DFT results

Compound  System  Theory  Remark  Result
amorphous phase of In-Ga-Zn-O with 2:1:1 cation stoichiometry  O atom (bonded to 2 In and 1 Ga; 4.00 Å from the defect) at an O vacancy (charge 0; the missing O was bonded to 1 In, 1 Ga and 1 Zn; nearest metals Ga at 1.5 Å, In at 1.7 Å, Zn at 2.0 Å, Ga at 3.1 Å and Zn at 3.5 Å)  HSE06 on r2SCAN geometries  such values missed their lab check; a learned potential made the glass  C_Q(¹⁷O) 5.41 MHz
amorphous phase of In-Ga-Zn-O with 4:2:3 cation stoichiometry  O atom (bonded to 1 In and 3 Zn at 1.96 to 2.20 Å), no defects, quench #5  HSE06 on r2SCAN geometries  such values missed their lab check; a learned potential made the glass  C_Q(¹⁷O) 1.46 MHz
indium zinc oxide (amorphous, 1 In per 5 Zn)  O atom (bonded to 1 In and 3 Zn; 3.64 Å from the defect) at an O vacancy holding one H (charge +1; as H on metal; the missing O was bonded to 3 In; nearest metals In at 2.1 Å, In at 2.2 Å, In at 2.9 Å, In at 3.5 Å and Zn at 3.6 Å)  LAK on r2SCAN geometries  such values missed their lab check; a learned potential made the glass  C_Q(¹⁷O) 2.82 MHz
amorphous In-Ga-Zn oxide (In:Ga:Zn = 5:1:3)  O atom (neighbours Zn at 2.01 Å (which has 4 O), In at 2.13 Å (5 O), In at 2.15 Å (5 O), Zn at 2.16 Å (4 O); 2.31 Å from the defect) at an O vacancy (charge +2; the missing O was bonded to 2 In, 1 Ga and 1 Zn; nearest metals In at 2.3 Å, In at 2.3 Å, Zn at 2.5 Å, Ga at 2.9 Å and In at 3.3 Å)  HSE06 on r2SCAN geometries  such values missed their lab check; a learned potential made the glass; the structure isn't a minimum in HSE06; includes a lasting rearrangement of the glass; the sign means little, as η is near 1  C_Q(¹⁷O) -2.06 MHz; EFG asymmetry parameter η 0.82